DFT results

When a freestanding sheet of bismuth(III) telluride is calculated with r2SCAN+D3(BJ), the CBM depth below vacuum is 4.2 eV.
When a freestanding sheet of indium monotelluride (2L, θ = 180°, Te-over-hollow registry) is calculated with PBEsol+D3, the CBM depth below vacuum is 4.2 eV.
When a sheet of MoSSe (two layers, turned 180°, S over a hollow) is calculated with rev-vdW-DF2 (remark: doubtful), the CBM depth below vacuum is 3.9 eV.
When a sheet of ZrS2 (two layers, turned 180°, S over S) is calculated with SCAN, the CBM depth below vacuum is 5.4 eV.
We ran PBE+D3 on a freestanding sheet of BiSbSeTe₂ (bilayer, 0° twist, Te atop Te) (remark: doubtful) and found that its CBM depth below vacuum is 4.3 eV.
When a freestanding sheet of ordered In₀.₅Ga₀.₅Se (double layer, interlayer rotation 180°, Se–Se eclipsed across the interface) is calculated with PBE+D3 (remark: doubtful), the CBM depth below vacuum is 4.3 eV.
We ran DFT-HSE06 on a freestanding sheet of molybdenum(IV) sulfide (double layer, interlayer rotation 180°, S at the Mo top site) and found that its CBM depth below vacuum is 4.1 eV.
When a freestanding sheet of cobalt dichloride (parallel-stacked bilayer, Cl on top of Co) is calculated with rev-vdW-DF2, the CBM depth below vacuum is 6.3 eV.
When a sheet of SnZnTe2 (two layers, turned 180°, Te over Te) is calculated with PBEsol+D3(BJ) (remark: doubtful), the CBM depth below vacuum is 5.3 eV.
When a freestanding sheet of ordered In₀.₅Ga₀.₅O (2L, θ = 180°, O-over-hollow registry) is calculated with r2SCAN+D3(BJ) (remark: doubtful: the smearing may have much effect on the result), the CBM depth below vacuum is 7.4 eV.
When a freestanding sheet of Bi₂Se₂Te (bilayer, 0° twist, Se atop Se) is calculated with DFT (LDA), the CBM depth below vacuum is 5.0 eV.
We ran r2SCAN+D3(BJ) on a sheet of In2SeS (two layers, turned 180°, Se over a hollow) (remark: doubtful) and found that its CBM depth below vacuum is 4.7 eV.
When a sheet of WSe2 is calculated with DFT-r2SCAN, the CBM depth below vacuum is 3.5 eV.
We ran PBE+D3(BJ) on a freestanding sheet of indium monosulfide (2L, θ = 180°, S-over-hollow registry) and found that its CBM depth below vacuum is 4.7 eV.
When a sheet of HfSTe (two layers, parallel, S over Hf) is calculated with PBE+D3(BJ), the CBM depth below vacuum is 5.2 eV.
When a freestanding sheet of ordered InTe₀.₅Se₀.₅ (double layer, interlayer rotation 180°, Se at the In top site) is calculated with PBE+D3(BJ) (remark: doubtful), the CBM depth below vacuum is 4.2 eV.
We ran DFT-r2SCAN on a freestanding sheet of InSbTe₃ (bilayer, one layer rotated by 180°, Te over deeper-lying Te) (remark: doubtful) and found that its CBM depth below vacuum is 4.6 eV.
When a sheet of MoTe2 (two layers, turned 180°, Te over a hollow) is calculated with PBE+D3(BJ), the CBM depth below vacuum is 3.8 eV.
When a freestanding sheet of BiSbSTe₂ (parallel-stacked bilayer, Te on top of S) is calculated with PBE+D3(BJ) (remark: doubtful), the CBM depth below vacuum is 5.6 eV.
We ran PBE+D3(BJ) on a sheet of GaSe and found that its CBM depth below vacuum is 3.8 eV.
When a freestanding sheet of SnBiSbTe₄ (2L, θ = 0°, Te aligned over a deeper Te atom) is calculated with DFT-PBEsol (remark: doubtful), the CBM depth below vacuum is 4.4 eV.
We ran PBE+D3(BJ) on a freestanding sheet of calcium chloride (bilayer, 0° twist, Cl atop Cl) and found that its CBM depth below vacuum is 2.5 eV.
We ran optB88-vdW on a freestanding sheet of gallium(II) sulfide (bilayer, 0° twist, S atop S) and found that its CBM depth below vacuum is 4.1 eV.
When a freestanding sheet of WSeTe (parallel-stacked bilayer, Se on top of W) is calculated with rev-vdW-DF2 (remark: doubtful), the CBM depth below vacuum is 3.4 eV.
When a freestanding sheet of gallium(II) telluride (2L, θ = 180°, Te-over-hollow registry) is calculated with PBE+D3(BJ), the CBM depth below vacuum is 3.9 eV.
We ran optB86b-vdW on a freestanding sheet of SnSSe (double layer, interlayer rotation 180°, S–S eclipsed across the interface) (remark: doubtful) and found that its CBM depth below vacuum is 5.3 eV.
When a freestanding sheet of Bi₂SeTe₂ (double layer, interlayer rotation 180°, Te–Te eclipsed across the interface) is calculated with DFT-r2SCAN (remark: doubtful), the CBM depth below vacuum is 5.1 eV.
We ran PBE+D3(BJ) on a freestanding sheet of BiSbSe₃ (parallel-stacked bilayer, Se on top of Sb) (remark: doubtful) and found that its CBM depth below vacuum is 4.9 eV.
When a freestanding sheet of PtSSe is calculated with DFT-HSE06 (remark: doubtful), the CBM depth below vacuum is 4.7 eV.
We ran DFT-PBE on a sheet of PtSe2 (two layers, parallel, Se over Pt) and found that its CBM depth below vacuum is 4.4 eV.
When a freestanding sheet of germanium carbide (double layer, interlayer rotation 180°, C–C eclipsed across the interface) is calculated with revTPSS, the CBM depth below vacuum is 2.9 eV.
When a freestanding sheet of SnBiSbS₄ is calculated with rev-vdW-DF2 (remark: doubtful), the CBM depth below vacuum is 5.3 eV.